{"compound": "INT1 for F⁻-mediated Ti–O bond cleavage in TiF3–OTi(OH)3 (TiO2 cluster model) in water", "system": "3 further explicit waters, etchant at 1 mol/L, a path on which the metal first binds the new group; at this point: with the bond whole and a new group other than water on the metal", "method": "ωB97M-V/SMD//B3LYP-D4", "Ti-O WBO (bond to leaving group)": 1.27}
{"compound": "TS1 for Ti–O cleavage by HF in the TiO2 cluster model Ti(OH)3-OTi(OH)3 in aqueous solution", "system": "2 further explicit waters, etchant at 1 mol/L, a path on which the metal first binds the new group; at this point: Ti-F forms", "method": "ωB97M-V/SMD//B3LYP-D4", "Ti-O WBO (bond to leaving group)": 0.95, "IAO-derived charge of the titanium center [e]": 1.52, "IAO partial charge of the leaving oxygen atom [e]": -0.72, "Wiberg bond order (WBO) of the forming titanium–fluorine bond": 0.07}
{"compound": "first intermediate in the aqueous cleavage of the Ti-O bond of TiF3-OSi(OH)3 (a cluster model of a silicate of Ti) by HCl", "system": "3 further explicit waters, etchant at 1 mol/L, its parts already together, a path on which the metal first binds the new group; at this point: with the bond whole and a new group other than water on the metal", "method": "ωB97M-V/SMD//B3LYP-D4", "Ti-O WBO (bond to leaving group)": 0.97, "IAO-derived charge of the titanium center [e]": 1.54, "IAO partial charge of the leaving oxygen atom [e]": -0.85, "Wiberg bond index (WBI) for the new Ti-Cl bond": 0.45}